Simulation summary

crystal, symmetry, case, method, remark, activation energy of diffusion with equilibrium vacancies (Zr-rich) [eV], activation energy of diffusion with equilibrium vacancies (Si-rich) [eV]
ZrSi2, Cmcm, "Zr migration by the vacancy mechanism, self-diffusion, axes c < a < b, rich limits set by the pure elements or spontaneous vacancies, ignoring other compounds", optB86b-vdW on r2SCAN geometries, the same calculation in r2SCAN missed its lab check; a lower path may be missing; diffusion in real samples may be far faster, 8.76, 6.75